DFT results

We ran r2SCAN+rVV10 on a single layer of NbOI₂-structured TaOClI with Cl and I alternating on the bridging sites and the metal atoms paired across Cl (structural relaxation initialized in a polar state) (remark: not checked against measurements; it has no polar well) and found that its valence band maximum relative to the vacuum above (at X) is -5.761 eV and its CBM energy at the Y point referenced to the top-surface vacuum level is -4.631 eV.
When the Ti–C complex (Ti_Hf–C_O) in hafnium oxide (#29) (charge -1, spin 1/2, on the O site with 3 Hf at a mean 2.10 Å, about C1 symmetry, nucleus: O with 4 Hf at 2.13 to 2.25 Å, 2.86 Å from the atom with the most spin) is calculated with HSE06 (remark: this charge is never the stable one; the electron may be partly the host's own), the ¹⁷O hyperfine coupling (Axx + Ayy + Azz)/3 is -9.69 MHz, the anisotropic part b of the ¹⁷O hyperfine interaction (A∥ = a_iso + 2b) is -3.13 MHz, the eQV_zz/h at the ¹⁷O nucleus is -1.22 MHz, the asymmetry parameter η is 0.55, the ∫(ρ↑ − ρ↓) dV over the atom's Voronoi cell is 0.023 electrons and the s contribution to the site's PAW-sphere spin magnetisation is 0.001 electrons.
When nickel interstitial in amorphous ZrO₂ (defect charge 0, ensemble average over cells) is calculated with HSE06 on r2SCAN geometries (remark: not checked against measurements; a learned potential made the glass), the Em for migration 10 Å away from the lowest-energy site is 1.93 eV.
We ran r2SCAN+rVV10 on a gain peak (mostly the umbrella of CH3 bonded to Si) in the infrared difference spectrum (after less before, reacting groups only, field normal to the surface, 20 cm-1 line width) of the step O-H* + SiMe3(NMe2) → O-SiMe3* + HNMe2 on Si₀.₅Ge₀.₅(100) with OH at each dimer's Si site and H at its Ge site, arranged on alternate sides of the dimer row (cell area 1.2 nm²) (remark: not checked against measurements; one random arrangement of the alloy; the product may have lower forms) and found that its height-matched single-line IR intensity gained per simulation cell is 29 km/mol.
When monoclinic (P21/c) HfO2 with La on 6.25% of the cation sites and compensating vacancies on 1.56% of the O sites (clamped to the polar phase's (111) plane at -3% biaxial strain, in its own lowest orientation, one quasi-random Hf30La2O63 cell) is calculated with LDA (remark: not checked against measurements), the energy relative to the polar orthorhombic Pca2_1 film is 23.5 meV per formula unit.
When a single Zn atom inserted into the a-Si:H network at 10 at.% H (q = +2 e, Fermi level in mid-gap, arithmetic mean over the global-minimum sites of the cells) is calculated with PBEsol on r2SCAN geometries (remark: not checked against measurements; a learned potential made the glass; charge or spin leaves the guest in some cells; the glass settled further in some cells), the solution energy relative to bulk Zn is 0.73 eV and the dissolution energy with respect to a free Zn atom is -0.85 eV.
When the band of the Si-O stretch of OH bonded to Si (mixed with the motion of the slab's own bonds; one mode per cell) at the reacting site after the step O-HfCl3* + H2Se → O-HfCl2(SeH)* + HCl (earlier: HfCl4 binds at O-H and loses Cl as HCl) on (101) surface of α-cristobalite SiO₂ with 4.9 Q³ silanols/nm² (cell area 1.6 nm²) is calculated with r2SCAN+rVV10 (remark: such values missed their lab check in r2SCAN+rVV10; the product may have lower forms), the vibrational frequency in the harmonic approximation is 945 1/cm and the vibrational wavenumber in the harmonic approximation with hydrogen exchanged for deuterium is 953 1/cm.
When HCOOH* dissociation into HCO* and OH* on Pt(111) is calculated with optB88-vdW//rev-vdW-DF2 (remark: the same calculation in rev-vdW-DF2 missed its lab check), the ETS − EIS, with the adsorbed reactant as initial state is 0.84 eV and the apparent activation energy relative to the gas-phase reactant is 0.20 eV.